Simulation summary

| compound | space group | method | result | expt. |
|---|---|---|---|---|
| MgAgAs-type ErPdSb | - | OFR2 | E_form -1.19 eV per atom | - |
| Ni₂TiAl | Fm3̄m, no. 225 | r²SCAN | cell length a 5.858 Å | a = 5.87 Å (Cu2AlMn type (L21)) |